1. As dangling bond (back-bonded to two Ga and one In) with added Cl near the Al$_{2}$O$_{3}$/In$_{0.5}$Ga$_{0.5}$As(110) interface, d = 1.0 Å from interface 2 into In$_{0.5}$Ga$_{0.5}$As, lower In$_{0.5}$Ga$_{0.5}$As(110)/Al$_{2}$O$_{3}$ interface: HSE06 (remark: one site in one model; one charge is only metastable; a lower structure may be missing; the passivant also bonds to other atoms; the passivant doesn't stay bonded at the defect; the defect moves or rebonds away from this site; a nearby site is lower; a lower state of another sort isn't counted; this method missed its lab check) defect transition level (0/-1) above E$_{V}$ of In$_{0.5}$Ga$_{0.5}$As 0.97 eV, defect transition level (0/-2) above E$_{V}$ of In$_{0.5}$Ga$_{0.5}$As 0.94 eV
2. SiO$_{2}$ on Si$_{0.5}$Ge$_{0.5}$(001) with the in-plane lattice parameter of the Si$_{0.5}$Ge$_{0.5}$ fixed to that of Si, Si dangling bond (backed by two Si and one Ge, a centre of the Pb family) near the interface, 0.9 Å into the Si0.5Ge0.5 from interface 1, total charge 0, reaction: Si• + H2O → Si-OH + H: HISS (remark: one path at one site in one model; the bonds that change differ from those named; the released atom ends up bonded, not free; may include a change elsewhere in the stack; not checked against measurements) reverse reaction barrier 1.33 eV
3. perovskite-structured NaTaO$_{3}$, epitaxial (001) film, +2% misfit strain, single-domain P1 phase, pseudocubic frame with a ≤ b, at 0 K and constant strain: r²SCAN+rVV10 with PBEsol's Born charges and ε∞ (remark: this method missed its lab check; the cell is polar, so this may be a frozen ferroelectric's response; its force constants are noisier than usual; r2SCAN+rVV10 missed a lab check of how strain shifts anatase's soft mode; the soft mode is very sensitive to the pseudopotentials) field-induced polarization perpendicular to the film at 1 MV/cm, for the softer field polarity 6.53 μC cm⁻², stored energy density U (E = 1 MV/cm, out of plane, softer polarity) 3.29 J/cm³
4. hydroxylated monoclinic HfO2(001), with 7.6 bridging OH per nm², C atom (in C2H6HfN; bonded to 3 H and N; one of 2 alike) of the adsorbed product of the step O-H* + (O)2Hf(NMe2)2* → (O)3Hf(NMe2)* + HNMe2 (earlier: Hf(NMe2)4 binds at O-H and loses NMe2 as HNMe2, then the grafted group loses NMe2 as HNMe2 to another O-H), coverage 0.95 per nm²: r²SCAN on r²SCAN+rVV10 geometries (remark: the product may have lower forms) Bader atomic charge q(C) in the electronic ground state 0.37 e, final-state partial charge on C from Bader analysis, including the charge of the core hole -0.75 e, core-hole-induced increase in the adsorbate's Bader electron count (overestimates CT) 0.16
5. Co (space group P6$_{3}$/mmc), interstitial fluorine atom, FM, most stable site, μ_F from F$_{2}$ gas: r²SCAN on rescaled RPBE geometries (remark: not checked against measurements; this functional tends to overestimate metals' moments) solution energy E$_{sol}$ excluding zero-point energy 0.97 eV, solution energy including RPBE zero-point energy 1.01 eV
6. coherently strained Pd film on bare cubic TaN(100): RPBE (remark: the same calculation in r2SCAN+rVV10 missed its lab check on wetting; this method wrongly makes the bulk metal magnetic; depends on the slab's thickness, as the crystal is unstable; a layer relaxed to another structure in this method; includes a change of the substrate itself; a soft, vacancy-free slab, unlike the real crystal) layer-resolved formation energy per atom, ML 2, relative to unstrained bulk metal -0.12 eV
7. ZrSiO$_{4}$ (space group I4$_{1}$/amd), oxygen divacancy, charge -1, spin 1/2, about C2 symmetry, nucleus: O with 1 Si at 1.63 Å and 2 Zr at 2.14 to 2.27 Å, 4.03 Å from the atom with the most spin, mean of 2 alike: HSE06 (remark: this charge is never the stable one) ¹⁷O principal hyperfine coupling constant (smallest in magnitude) -1.72 MHz, intermediate-magnitude principal value of the ¹⁷O hyperfine tensor -1.75 MHz, oxygen-17 hyperfine interaction tensor eigenvalue farthest from zero -2.79 MHz, A$_{iso}$^core(¹⁷O) 0.12 MHz
8. O-O bond scission in adsorbed O$_{2}$ to give 2 O* on Ir(111) precovered by 7.8 Cl nm⁻², slab cell with a surface area of 1.03 nm²: rev-vdW-DF2 (remark: this method missed its lab check on clean surfaces' barriers; the layer rearranges into a higher form than its reference, and a lower one may exist; the search may have missed a lower arrangement of the layer; any barrier to entering the layer is left out) apparent activation barrier, referenced to the gas-phase reactant -0.78 eV
9. amorphous oxide of In and Zn in the atomic ratio 2:1, O atom (bonded to 3 In and 1 Zn at 2.10 to 2.23 Å), melt-quench model no. 3, without defects: LAK on r²SCAN geometries (remark: such values missed their lab check; a learned potential made the glass) ¹⁷O quadrupolar coupling constant C_Q -1.92 MHz
10. TiO$_{2}$ (anatase, (101) surface, no adsorbates), ordered monolayer of the thiol C6HF5S (R-SH → RS* + H*, R = pentafluorophenyl, H* on a surface anion): rev-vdW-DF2 (remark: this kind of calculation missed its lab check) optimal packing density among 2.07, 2.58 and 3.45 (lowest energy per molecule) 2.58 molecules/nm²
11. palladium silicide (PdSi) (space group Pnma), free-standing (010) slab, 0.69 nm thick,, 4-layer slab: PBEsol on rescaled r²SCAN geometries (remark: this method missed its lab check on elements' work functions) work function Φ 4.69 eV
12. H-covered 2×2 InP(001) surface, reaction SiH4(g) + H* → SiH3* + H2(g) (exchange with a surface group; the molecule's H atom bonds to the surface group's H atom, and the rest of the molecule stays on the surface) at a surface P atom, one hydrogen bonded to each dimer, in-plane cell area 1.39 nm²: r²SCAN+rVV10 (remark: not checked against measurements) surface reaction barrier from the adsorbed reactant, E$_{act}$ 1.39 eV, saddle-point energy relative to the separated reactants 1.10 eV, reverse barrier height with respect to the products in their adsorbed state 1.26 eV, overall energy barrier including desorption (largest rise from any state to a later one) 1.39 eV
13. diffusion of the pair of substitutional Ag and a vacancy on Ru sites in bulk CsCl-type RuAl: RPBE (remark: not checked against measurements) migration barrier E$_{m}$ 2.09 eV
14. reaction Rh(acac)(cod)* → Rh(acac)* + cod* on Rh(211) precovered with 4.5 Si per nm², 1.78 nm² cell, acac: acetylacetonate, cod: 1,5-cyclooctadiene: r²SCAN+rVV10//rev-vdW-DF2 (remark: the same calculation in rev-vdW-DF2 missed its lab check on clean surfaces' barriers; the clean surface was searched harder than the layer; DFT didn't follow the whole path; the slab's lower magnetic state isn't used; it binds differently on the clean surface) transition-state energy relative to that on the clean surface, both referenced to the gas phase 0.76 eV
15. a shorted capacitor of wurtzite Al0.67Sc0.33N (0001) between Ti-ended TiN(111) electrodes, 8 cation planes thick, ordered alloy with zigzag chains of the rarer cation, rock-salt TiN strained to fit the film, abrupt single-domain model, with 1/3 H added for each outermost cation at its top interface: RPBE on r²SCAN+rVV10 geometries (remark: not checked against measurements; the electrode is strained by up to 5.6%) interface-averaged electron Schottky barrier in the up-polarized state minus that in the down-polarized state -0.17 eV, E$_{up}$ − E$_{down}$ per unit area -0.40 J m⁻²
16. unpassivated Ge(100) reconstructed into asymmetric dimers with p(2×2) periodicity, band of the Mo-Cl stretch of Cl bonded to Mo (one mode per cell) at the reacting site before the step MoO2Cl* → MoO2* + Cl* (earlier: MoO2Cl2 dissociates at its bond to Cl), 1.3 nm² per periodic cell: rev-vdW-DF2 ω$_{harm}$ 391 cm-1